First-principles data

Task: estimate the r²SCAN+U shifted to the HSE06 gap result for CoFeP2O7 [No. 1].
Answer: refractive index in the long-wavelength limit 1.73, ε_∞ 2.99, refractive index at 589 nm 1.75, birefringence in the long-wavelength limit 0.031, Δn(589 nm) 0.035 and Abbe value 55

Q: What does r²SCAN shifted to the HSE06 gap give for Na7O2BrCl2 [No. 139]?
A: The refractive index in the long-wavelength limit is 1.62, the ε_∞ is 2.62, the refractive index at 589 nm is 1.65, the birefringence in the long-wavelength limit is 0.001, the Δn(589 nm) is 0.001 and the Abbe value is 24.

Task: estimate the r²SCAN+rVV10 shifted to the HSE06 gap result for Mg2PbBi2 [No. 164].
Answer: refractive index in the long-wavelength limit 5.13, ε_∞ 26.3, refractive index at 589 nm 6.55, birefringence in the long-wavelength limit 0.168, Δn(589 nm) 1.940 and direct absorption onset at α = 1 μm⁻¹ 0.92 eV

Task: estimate the r²SCAN+rVV10 shifted to the HSE06 gap result for RbLiTlBi [R3m].
Answer: refractive index in the long-wavelength limit 3.48, ε_∞ 12.1, refractive index at 589 nm 3.87, birefringence in the long-wavelength limit 0.358, Δn(589 nm) 0.883 and direct absorption onset at α = 1 μm⁻¹ 1.14 eV

Task: estimate the r²SCAN shifted to the HSE06 gap + spin-orbit coupling result for K2PbCl4 [Pbam].
Answer: refractive index in the long-wavelength limit 1.78, ε_∞ 3.18, refractive index at 589 nm 1.83, birefringence in the long-wavelength limit 0.034, Δn(589 nm) 0.039 and Abbe value 22

Q: What does r²SCAN shifted to the HSE06 gap give for Tl2SrPu3O12 [No. 12]?
A: The refractive index in the long-wavelength limit is 2.27, the ε_∞ is 5.13, the refractive index at 589 nm is 2.44, the birefringence in the long-wavelength limit is 0.060, the Δn(589 nm) is 0.155 and the direct absorption onset at α = 1 μm⁻¹ is 2.55 eV.

Task: estimate the r²SCAN shifted to the HSE06 gap result for ZnRuSbO6 [No. 102].
Answer: refractive index in the long-wavelength limit 2.50, ε_∞ 6.27, refractive index at 589 nm 2.86, birefringence in the long-wavelength limit 0.201, Δn(589 nm) 0.240 and direct absorption onset at α = 1 μm⁻¹ 2.05 eV

Q: What does r²SCAN shifted to the HSE06 gap + spin-orbit coupling give for PbReO4I [No. 31]?
A: The refractive index in the long-wavelength limit is 2.32, the ε_∞ is 5.39, the refractive index at 589 nm is 2.51, the birefringence in the long-wavelength limit is 0.191, the Δn(589 nm) is 0.332 and the direct absorption onset at α = 1 μm⁻¹ is 2.64 eV.

Q: What does r²SCAN+rVV10 shifted to the HSE06 gap give for Cs3TeSe [P-6]?
A: The refractive index in the long-wavelength limit is 1.99, the ε_∞ is 3.98, the refractive index at 589 nm is 2.11, the birefringence in the long-wavelength limit is 0.094, the Δn(589 nm) is 0.109 and the direct absorption onset at α = 1 μm⁻¹ is 3.44 eV.

Q: What does r²SCAN+rVV10 shifted to the HSE06 gap give for Rb2TiSeS2 [No. 63]?
A: The refractive index in the long-wavelength limit is 2.29, the ε_∞ is 5.22, the refractive index at 589 nm is 2.84, the birefringence in the long-wavelength limit is 0.297, the Δn(589 nm) is 1.275 and the direct absorption onset at α = 1 μm⁻¹ is 2.05 eV.

Q: What does r²SCAN shifted to the HSE06 gap give for Mg2TiSiN4 [No. 31]?
A: The refractive index in the long-wavelength limit is 2.21, the ε_∞ is 4.88, the refractive index at 589 nm is 2.28, the birefringence in the long-wavelength limit is 0.092, the Δn(589 nm) is 0.108 and the Abbe value is 24.

Q: What does r²SCAN+rVV10 shifted to the HSE06 gap give for Na3PuBr6 [No. 146]?
A: The refractive index in the long-wavelength limit is 1.68, the ε_∞ is 2.84, the refractive index at 589 nm is 1.71, the birefringence in the long-wavelength limit is 0.004, the Δn(589 nm) is 0.005 and the Abbe value is 43.